Crystal & Space group & Theory & Result \\
\hline
Na3Tl5S8 & P422 & HSE06 hybrid DFT & calculated minimum direct band gap 2.31 eV \\
Cs2BaEuCl6 & Fm-3m & r2SCAN meta-GGA & magnetization M 0.70 μ_B/atom \\
AgScTe2 & P-3m1 & HSE06 hybrid DFT & calculated minimum direct band gap 1.66 eV \\
Si2B15O13S9 & P-1 & r2SCAN+rVV10 & heat of formation -1.65 eV per atom \\